[r²SCAN] Be1 Se1 Te1 Zn1 [Pmm2]: V/N = 22.6 Å³/atom
[r²SCAN] N2 Sc3 Y1 [P6_3/mmc]: V/N = 16.9 Å³/atom
[GGA-PBEsol] Li3MgCr2Pd18 [I4mm] (remark: not the ground state): V/N = 14.2 Å³/atom
[HSE] C1 Nb2 [P-3m1], biaxially strained by +2% in the (11-20) plane: V/N = 14.3 Å³/atom